| compound | symmetry | system | functional | atomic volume [Å^3/atom] |
|---|---|---|---|---|
| ordered Sn0.5Ge0.25Si0.25O2 | Pm, no. 6 | ε_biax = +1.5% in the (001) plane | DFT (PBEsol) | 10.5 |
| Na2TaNbO6 | P4/m | +1% biaxial strain in the (001) plane | DFT (PBE) | 12.5 |